First-principles data

Task: estimate the HSE06 on r2SCAN geometries result for a Ga atom (neighbours O at 1.83, 1.84 and 1.92 Å; nearest metal Ga at 3.22 Å; 1.9 Å from the defect) with the most spin in its sphere at an O vacancy (charge +1; the missing O was bonded to 3 Ga; nearest metals Ga at 1.9 Å, Ga at 2.2 Å, Ga at 2.2 Å, Ga at 3.3 Å and In at 3.3 Å) in indium gallium oxide (amorphous, 1 In per 1 Ga) (remark: not checked against measurements; a learned potential made the glass; it may ionize in a larger cell; this method's Ga and In couplings were 30 to 70% too small in two measured radicals; the isotropic part lacks core polarization; this form is never the stable one in HSE06).
Answer: isotropic hyperfine parameter for ⁶⁹Ga 1917 MHz, ⁶⁹Ga hyperfine tensor eigenvalue closest to zero 1859 MHz, intermediate-magnitude principal value of the ⁶⁹Ga hyperfine tensor 1861 MHz and ⁶⁹Ga hyperfine coupling A_zz (largest-magnitude principal value) 2032 MHz

Q: What does r2SCAN molecular dynamics give for one impact of a neutral 14.3 eV Xe atom on bare Pt(111) surface (angle to normal: 45°, impact parameters: 1.30 Å and 0.93 Å (two top-layer Pt atoms), slab temperature: 0 K) (remark: one trajectory, not a mean)?
A: The maximum depth d_max of Xe below the topmost host atom (negative above it) is -1.60 Å, the closest-approach distance r_min of the projectile to any platinum atom is 2.03 Å and the maximum recoil energy of any Pt target atom is 3.80 eV.

Q: What does HSE06 hybrid DFT give for the O adatom defect in free-standing monolayer h-BN (remark: the conduction band edge is a weakly bound state; such values missed their lab check)?
A: The (+/0) defect level below the bottom of the conduction band is 7.09 eV, the (0/-) defect level below the bottom of the conduction band is 2.45 eV and the (-/2-) defect level below the bottom of the conduction band is -0.67 eV.

Q: What does DLPNO-CCSD(T)/CBS//B3LYP-D4 plus ωB97M-V/SMD solvation give for the cleavage of the Si–Si bond in the Si cluster model Si(SiH3)F2-SiH3 by NH3 in water (3 extra explicit H2O, [etchant] = 1 M, associative pathway) (remark: this method missed its lab check; in ωB97M-V/SMD it lies below a neighboring minimum, so is no barrier from that side)?
A: The ΔG‡ of TS3 (step with 2 H transfers) with respect to the separated reactants at 25 °C is 96.9 kJ/mol.

Task: estimate the r2SCAN+rVV10 result for the reaction Si-O + HF → Si-F + H-O of one molecule with one Si-O bond in F-doped silicon oxide (SiOF) with 7 at.% F (amorphous Si36F8O68 model) (reactant geometry with the molecule by one typical bond, r(Si–O) = 1.62 Å, θ(Si–O–Si) = 142°, CN(attacked Si) = 4 O, CN(leaving O) = 2 Si) (remark: the glass is a bond-switching model).
Answer: interatomic distance from the attacked Si center to the leaving-group O 1.62 Å, internuclear distance r between the attacked silicon and the fluorine of the attacking molecule 5.84 Å, d(F_molecule–H_transferred) 0.94 Å and distance between the leaving-group oxygen and the transferring hydrogen 5.89 Å

Task: estimate the r2SCAN+rVV10 result for a Hf atom (in Cl2Hf; bonded to 2 Cl, and to N of the surface) of the adsorbed product of the step HfCl3* → HfCl2* + Cl* (earlier: HfCl4 dissociates at its bond to Cl) on bare TiN(100) (coverage 0.86 per nm²) (remark: the product may have lower forms).
Answer: d(Hf–Cl) 2.40 Å, Hf(adsorbate)-N(surface) bond distance 1.99 Å and height above the topmost non-hydrogen atom of the adsorbate-free surface 2.0 Å

Q: What does B2GP-PLYP-D3(BJ)//ωB97X-D3(BJ) give for gaseous RuF(CO)3 (name: tricarbonylfluororuthenium) (remark: not checked against measurements)?
A: The first vertical ionization energy is 9.45 eV, the adiabatic ionization potential is 8.17 eV, the vertical electron affinity (VEA) is 2.73 eV and the adiabatic EA is 3.11 eV.

Q: What does CCSD(T)//ωB97X-D3(BJ) give for dissociative electron capture by ZrF(NH2) in the gas phase giving ZrF + NH2⁻ (remark: not checked against measurements; a ground state's spin is unsure)?
A: The 0 K thermochemical limit for the reaction is 3.42 eV.

Q: What does LAK on r2SCAN geometries give for a Ga atom (bonded to 5 O; 3.98 Å from the defect) at interstitial H (charge -1; as H on metal; nearest metals In at 1.8 Å, In at 2.9 Å, Zn at 3.3 Å, In at 3.4 Å and Zn at 3.5 Å) in low-density a-InGaZnO4 (ρ = 5.24 g/cm³) (remark: such values missed their lab check; a learned potential made the glass; usually not the lowest form at this charge)?
A: The ⁷¹Ga quadrupolar coupling constant C_Q is 9.4 MHz.

Task: estimate the r2SCAN-D4//ωB97X-D3(BJ) result for the reactant complex of the gas-phase oxidative addition Rh(MeCp) + H2O → RhH(MeCp)(OH) (triplet state) (remark: not checked against measurements).
Answer: enthalpy minus the summed enthalpies of the isolated reactants, all at 298 K -69.5 kJ/mol

Q: What does HSE06 on r2SCAN geometries give for an O atom (bonded to 3 In and 1 Ga; 3.85 Å from the defect) at an O vacancy holding two H (charge +2; as one H on metal and a hydroxyl; the missing O was bonded to 4 In; nearest metals In at 2.1 Å, In at 2.2 Å, In at 2.3 Å, In at 2.6 Å and In at 3.6 Å) in amorphous In-Ga oxide (In:Ga = 2:1) (remark: such values missed their lab check; a learned potential made the glass)?
A: The ¹⁷O quadrupole coupling constant (C_Q) is -1.98 MHz.

Task: estimate the LAK on r2SCAN geometries result for an O atom (bonded to 1 Ga and 3 Zn; 3.84 Å from the defect) at interstitial H (charge +1; as a hydroxyl; nearest metals Ga at 2.2 Å, Zn at 2.4 Å, Zn at 2.5 Å, Zn at 2.6 Å and Ga at 2.7 Å) in amorphous Ga-Zn oxide (Ga:Zn = 1:1) (remark: such values missed their lab check; a learned potential made the glass).
Answer: ¹⁷O quadrupole coupling constant (C_Q) 1.95 MHz

Task: estimate the r2SCAN meta-GGA result for a P atom occupying a N lattice site adjacent to interstitial N in wurtzite GaN (P6_3mc, hexagonal) (ground-state configuration in each charge state) (remark: not checked against measurements).
Answer: min eig(P_ij), elastic dipole tensor, q = -1, E_F − E_VBM = 0 (positive for expansion) 26.6 eV, elastic dipole P_mid (intermediate eigenvalue, positive for outward expansion of the crystal), charge -1, E_F = VBM 28.1 eV and most positive principal value of the elastic dipole tensor for charge state -1, Fermi level pinned at the VBM (positive for an expansive defect) 29.2 eV

Task: estimate the DD-PBE0 on HSE06 geometries result for interstitial O next to interstitial O in beta-Ga2O3 (C2/m) (charge -1, spin 1/2, about Ci symmetry, nucleus: O with 1 O at 1.30 Å and 1 Ga at 1.97 Å, part of the defect and with the most spin, mean of 2 alike) (remark: this charge is never the stable one).
Answer: isotropic hyperfine parameter a for ¹⁷O -43.6 MHz, ¹⁷O dipolar hyperfine coupling T (A∥ = a_iso + 2T) -82.6 MHz and net spin within the atom's Voronoi cell 0.448 electrons

Q: What does r2SCAN meta-GGA give for diffusion of interstitial P in zinc-blende GeSi (an ordered alloy, path: the lowest for long-range travel, charge -1) (remark: a rival form or path lies close; it may have changed its form; not checked against measurements)?
A: The diffusion barrier with -2% equibiaxial strain applied in the (001) plane (most favourable orientation) is 0.432 eV.

Q: What does HSE06 hybrid DFT give for an O vacancy near the interface of amorphous SiO2 on amorphous InGaZnO4 (model 2) (0.4 Å into the amorphous SiO2 from interface 1, at a site bonded to 2 In + 1 Si, Fermi level at the VBM of amorphous InGaZnO4, against O2 molecules) (remark: one site in one model; includes a wider rearrangement of the stack; not checked against measurements)?
A: The formation energy of the defect with charge q = +2 is 0.60 eV, the formation energy of the defect with charge q = +1 is 2.31 eV and the formation energy of the defect with charge q = 0 is 3.70 eV.

Task: estimate the r2SCAN+rVV10 result for an O vacancy with added 2 H near the interface of amorphous HfO2 on monolayer WSe2 (2.0 Å into the amorphous HfO2 from interface 1) (remark: one site in one model; not checked against measurements).
Answer: energy required to remove 2 H as free atoms, with the charge staying at +1 4.84 eV and energy required to remove 2 H as free atoms, with the charge staying at 0 6.55 eV

Q: What does HSE06//r2SCAN+rVV10 give for the reaction OH(surface) + 1/2 Cl2(g) → Cl(surface) + 1/2 O2(g) + 1/2 H2(g) on rearranged form of amorphous SiO2 with OH, after replacing 0.7 OH per nm² by Cl (1.45 nm² cell) (remark: not checked against measurements; one patch of a glass that a learned potential made)?
A: The mean ΔE_rxn from zero up to this coverage is 1.82 eV.

Q: What does r2SCAN+rVV10 give for polar orthorhombic (Pca21) HfO2 with Al on 12.5% of the cation sites and Ta on 12.5% of the cation sites (stress-free, one quasi-random Hf24Al4Ta4O64 cell, single domain, axis 1 the long one and 3 along the polarization as counted from fluorite) (remark: not checked against measurements; uncertain, as one strain is very soft)?
A: The piezoelectric coefficient d33 is -7.3 pm/V, the piezoelectric coefficient d31 is -22.1 pm/V, the piezoelectric coefficient d32 is 0.1 pm/V, the piezoelectric coefficient d15 is -16.0 pm/V and the piezoelectric coefficient d24 is -1.4 pm/V.

Q: What does HSE06 hybrid DFT give for Al on In's site with added H near the interface of amorphous HfO2 on amorphous In2O3 (3.0 Å into the amorphous In2O3 from interface 1) (remark: one site in one model; not checked against measurements)?
A: The passivation reaction energy at the midgap Fermi level of amorphous In2O3, chemical potential set by H2 molecules (negative if exothermic) is -2.37 eV.

Q: What does ωB97X-D3(BJ) give for the reactant-complex minimum on the gas-phase potential energy surface for the protolysis MoCl4 + (CH3)2NNH2 → Mo(CH3N(CH3)NH)Cl3 + HCl (triplet state)?
A: The length of the Mo–Cl bond that is cleaved in the reaction is 2.26 Å, the Mayer bond index of the Mo-Cl bond that the reaction cleaves is 1.03, the length of the H–N bond that is cleaved in the reaction is 1.02 Å, the Mayer bond index of the H-N bond that the reaction cleaves is 0.97, the Mo–N distance (bond formed in the reaction) is 2.31 Å and the Mayer bond order of the new Mo–N bond made by the reaction is 0.43.

Q: What does r2SCAN meta-GGA give for an O vacancy with added S near the interface of amorphous Al2O3 on amorphous In3GaZn2O8 (0.4 Å into the amorphous In3GaZn2O8 from interface 1) (remark: one site in one model; a lower structure may be missing; the passivant doesn't stay bonded at the defect; includes a wider rearrangement of the stack; an unsure charge correction; not checked against measurements)?
A: The binding energy of S relative to a free S atom (positive if bound), Fermi level at the VBM of amorphous In3GaZn2O8 is 3.83 eV and the binding energy E_b referenced to an isolated S atom, positive for a bound state, for the Fermi level at the middle of the amorphous In3GaZn2O8 band gap is 2.65 eV.

Q: What does PBEsol + defect scattering theory give for off-center Cl on Ni's site in Ni3Si (Pm-3m) (remark: not checked against measurements)?
A: The residual resistivity per atomic percent in the dilute limit is 154 μΩ cm per at.%.

Q: What does r2SCAN meta-GGA give for interstitial-type H defect near the boundary of non-crystalline HfO2 on non-crystalline InGaZn4O7 (2.7 Å into the amorphous HfO2 from interface 1, bonded to 1 O in charge +1 and to 1 Ga + 1 Zn in charge -1, E_F at the VBM of amorphous InGaZn4O7, vs. H2 molecules) (remark: one site in one model; not checked against measurements)?
A: The formation energy of the defect with charge q = +1 is -2.39 eV and the formation energy of the defect with charge q = 0 is 2.24 eV.